Computed values

| Formula | Space group | System | Method | Remark | Electron effective mass [m_0] | expt. |
|---|---|---|---|---|---|---|
| Bi4 Ge1 Te7 | P-3m1 | under 1 GPa pressure | rev-vdW-DF2 | - | 0.11 | Bi4 Ge1 Te7 (P-3m1): electron mass = 0.27 m_e (conductivity mass, strongly degenerate n-type, reflectivity) |
| O2 Sn1 Zn1 | P4mm | - | PBE+D3(BJ) | doubtful | 0.32 | - |
| Sn5S3Se7 | Cm | +0.8% biaxial strain in the (010) plane | PBE+D3(BJ) | - | 0.30 | - |
| ZrO2 | Pbcn | - | PBE | - | 1.43 | - |
| Hf1 O4 Sn1 | Cmmm | - | SCAN | - | 0.34 | - |
| Nb1 O6 Sc1 Sr2 | I4/m | -1.5% [100] uniaxial strain | r2SCAN | doubtful: the result may have an error that comes from the set-up or the analysis | 0.81 | - |
| Ba2 O6 Ti1 Zr1 | Amm2 | - | LDA | - | 0.71 | - |
| wurtzite-derived ZnSiN₂ | - | +0.5% equibiaxial strain in (001) | TPSS | - | 0.34 | - |
| InBN2 | R3m | - | TPSS | - | 0.14 | - |
| Ge3 O8 Sn1 | Cmmm | -1.2% [010] uniaxial strain | revPBE+D3(BJ) | - | 0.20 | - |
| TiSi5N8 | I-4 | - | PBE | doubtful | 3.68 | - |
| K1 Li1 O6 Ta2 | R3 | - | PBE | - | 0.64 | - |